Simulation summary

TPSS gives Sc$_{2}$AsSe (Pmmn) a density of electronic states g(E) within roughly 0.2 eV on either side of the Fermi level of 0.383 states/eV per atom.
LAK predicts that KBrCl$_{6}$ (C2/m) ([100], [010] shear strain component = +4.5%) has a computed minimum direct band gap of 2.466 eV.
DFT-PBEsol predicts that Ti$_{7}$Ga$_{2}$O$_{6}$ (C2/m) has an atomic volume of 11.6 Å^3/atom.
DFT (LDA) gives C$_{5}$H$_{3}$I$_{2}$N (Fmm2) a hole eff. mass (directional harmonic avg.) of 0.879 m_0.
DFT-HSE06 gives NiVO$_{4}$ (C2/m) (-1.5% uniaxial strain parallel to [010]) (remark: doubtful) a computed energy gap of 1.16 eV.
TASK predicts that FePdCu$_{2}$ (I-4m2) has a total magnetic moment per atom of 0.93 μB/atom.
When unstrained Bi2O3 (tetragonal) is measured, the band gap is 2.78 eV. HSE12 predicts that ε-bismuth oxide (Pccn) (under biaxial strain of -3.6% in the (001) plane) has a computed energy gap of 3.27 eV.
DFT-PBEsol predicts that Ta3Nb4Fe (P4/mmm) (spins alternating (100) planes) (remark: doubtful: differences from other cells or methods may come from unequal k-meshes, smearings or other settings) has a density of 12.11 g/cc and an average nearest-neighbor distance of 2.763 angstrom.
PET-OMat-S (machine-learned potential) gives BaMoSbO$_{6}$ (P312) a lowest zone-centre optic mode frequency (negative when imaginary) of 92.01 cm-1.
PET-OMat-S (machine-learned potential) gives Ta$_{2}$VWC$_{3}$ (Cm) a lowest zone-centre optic mode frequency (negative when imaginary) of 132.7 cm-1.
DFT-r2SCAN predicts that VRuFeIn (F-43m) (remark: doubtful: a missing or small moment may come from starting with too little spin, or none) has a density of electronic states g(E) within roughly 0.2 eV on either side of the Fermi level of 0.127 states/eV per atom, a VRH shear modulus G of 94.36 GPa, a VRH-averaged elastic modulus E of 247.5 GPa, a stiffness matrix element C11 of 344.5 GPa, a stiffness matrix element C12 of 156.1 GPa and a stiffness matrix element C44 of 94.48 GPa.
PET-OMAD-S (machine-learned potential) predicts that Be$_{2}$Zn$_{3}$S$_{4}$Te (R3m) has an atomic volume of 18.8 Å^3/atom.
rev-vdW-DF2 gives carbon disulfide (Cmce) (at p = 1 GPa) (remark: doubtful) a hole eff. mass (directional harmonic avg.) of 0.884 m_0.
DFT-PBEsol gives strontium pyrotantalate (C2/m) a lowest zone-centre optic mode frequency (negative when imaginary) of 70.94 cm-1, a mean electronic dielectric constant ε$_{∞}$ of 3.323 and a static refractive index n(0) averaged over directions of 1.823.
MS2 predicts that ScAl$_{2}$GeNO (R-3m) has a density of electronic states g(E) within roughly 0.4 eV on either side of the Fermi level of 0.459 states/eV per atom.
DFT (LDA) predicts that Y$_{3}$MnAl$_{3}$Si$_{2}$ (P-62m) has a density of electronic states g(E) within roughly 0.2 eV on either side of the Fermi level of 0.616 states/eV per atom, a spin polarisation of the electronic states near the Fermi level of -56.16 % and a maximum spin magnetic moment on a single atom of 2.066 μB.
DFT-r2SCAN predicts that CdGa2SnAs4 (I-42m) has a stiffness matrix element C33 of 95.07 GPa, a stiffness matrix element C44 of 44.40 GPa, a Voigt-Reuss-Hill Poisson ratio ν$_{VRH}$ of 0.269, a longitudinal sound velocity v$_{l}$ (polycrystalline) of 4.458 km s⁻¹, a polycrystalline transverse sound velocity of 2.506 km s⁻¹ and an elastic Debye temperature θ$_{D}$ of 282.2 K.
DFT-HSE06 gives Ac$_{2}$HfN$_{2}$Te$_{2}$ (I4/mmm) a computed minimum direct band gap of 1.511 eV and a median optical transition energy of 5.655 eV.
DFT-r2SCAN gives In2AlN3 (P3m1) an a of 3.390 angstrom, a unit cell dimension c of 16.69 angstrom, a density of 5.970 g/cc and an average nearest-neighbor distance of 2.017 angstrom.
vdW-DF-cx gives MgLa2HfO6 (R-3) an electron effective mass m* of 2.39 m_0.
DFT-PBEsol predicts that Ba$_{2}$HfO$_{4}$ (I4/mmm) (at p = 15 GPa) (remark: doubtful: two programs disagree under PBEsol) has a stiffness matrix element C33 of 332.6 GPa, a Voigt-Reuss-Hill Poisson ratio ν$_{VRH}$ of 0.344 and a longitudinal sound velocity v$_{l}$ (polycrystalline) of 5.834 km s⁻¹.
DFT (LDA) predicts that NiIr$_{5}$ (Cmmm) (under biaxial strain of +2% in the (001) plane) has a density of electronic states g(E) within roughly 0.2 eV on either side of the Fermi level of 1.290 states/eV per atom.
DFT-PBEsol predicts that MoTiSn$_{2}$Se$_{8}$ (C2/m) has a formation energy per atom of -0.51 eV atom⁻¹.
PET-MAD-S 1.6+D3(BJ) (machine-learned potential) predicts that C$_{10}$H$_{10}$F$_{6}$BrN$_{2}$P (C2/m) has an atomic volume of 11.7 Å^3/atom.